Computed values

| crystal | symmetry | case | method | remark | result |
|---|---|---|---|---|---|
| cobalt monoselenide | P6_3/mmc | - | PBE+rVV10L | doubtful | mean Fermi velocity 3.195 10⁵ m/s |
| CsCl-type LiPd | - | - | DFT (r2SCAN) | doubtful | mean Fermi velocity 8.547 10⁵ m/s |
| AgAu2 | Immm | under biaxial strain of -4.5% in the (001) plane | DFT (PBEsol) | doubtful | mean Fermi velocity 11.70 10⁵ m/s |
| RuSi | P63/mmc | at 4.5 GPa | DFT (PBE) | doubtful | mean Fermi velocity 2.346 10⁵ m/s |
| CuIn | R-3m | - | r²SCAN+rVV10 | doubtful | mean Fermi velocity 11.01 10⁵ m/s |
| L11 PtCu | - | - | DFT-LDA | - | mean Fermi velocity 7.681 10⁵ m/s |
| Si | P63/mmc | - | DFT (PBEsol) | doubtful | mean Fermi velocity 14.41 10⁵ m/s |
| beta1-trinickel silicide | - | - | DFT (PBEsol) | - | mean Fermi velocity 1.661 10⁵ m/s; Drude plasma energy (mean over directions) 1.836 eV; resistivity times mean free path, ρλ (mean over directions) 24.52 10⁻¹⁶ Ω m² |
| Cd2PtZn | P4/mmm | under biaxial strain of -3.6% in the (001) plane | rev-vdW-DF2 | doubtful | mean Fermi velocity 9.570 10⁵ m/s |
| CuZr | Pm-3m | +1% biaxial strain in the (111) plane | DFT (PBEsol) | - | mean Fermi velocity 2.933 10⁵ m/s; energy relative to the unstrained cell 1.931 meV/atom; mean in-plane stress, positive in tension 1.956 GPa |
| BaAs2 | P6/mmm | - | DFT-LDA | doubtful | mean Fermi velocity 4.192 10⁵ m/s |
| In2NAs | R3m | - | DFT-LDA | doubtful | mean Fermi velocity 3.901 10⁵ m/s |